DFT results

Q: What does transition-state theory on r2SCAN+rVV10 give for the reaction GeH4(g) + H* → GeH3* + H2(g) (exchange with a surface group; the molecule's Ge atom gives one of its own H atoms to the leaving group, and takes the surface's) at a surface Si atom on H-covered Si(110) (1.25 nm² cell) (remark: not checked against measurements)?
A: The log₁₀ of the rate of crossing the barrier from the gas, per free site, in s⁻¹, at p = 1 Torr and T = 400 °C is -9.2, the log₁₀ of the rate of crossing the barrier from the gas, per free site, in s⁻¹, at p = 1 Torr and T = 600 °C is -5.8, the log₁₀ of the rate of crossing the barrier from the gas, per free site, in s⁻¹, at p = 1 Torr and T = 800 °C is -3.6 and the log₁₀ of the rate of crossing the barrier from the gas, per free site, in s⁻¹, at p = 1 Torr and T = 1000 °C is -2.1.

Q: What does transition-state theory on rev-vdW-DF2//r2SCAN+rVV10 give for the reaction O-H* + HfBr4 → O-HfBr3* + HBr (first ligand exchange) on α-cristobalite SiO2(101) surface with a single-silanol density of 4.9 nm⁻² (1.63 nm² cell) (remark: r2SCAN+rVV10 missed its lab check on barriers; a lower path may exist)?
A: The log₁₀ of the rate of crossing the barrier from the gas, per free site, in s⁻¹, at p = 1 Torr and T = 100 °C is 2.8, the log₁₀ of the rate of crossing the barrier from the gas, per free site, in s⁻¹, at p = 1 Torr and T = 200 °C is 2.1, the log₁₀ of the rate of crossing the barrier from the gas, per free site, in s⁻¹, at p = 1 Torr and T = 300 °C is 1.6, the log₁₀ of the rate of crossing the barrier from the gas, per free site, in s⁻¹, at p = 1 Torr and T = 400 °C is 1.3, the common logarithm of the rate constant in s⁻¹ for the adsorbed reactant to cross the barrier at 100 °C is 5.8 and the common logarithm of the rate constant in s⁻¹ for the adsorbed reactant to cross the barrier at 200 °C is 7.2.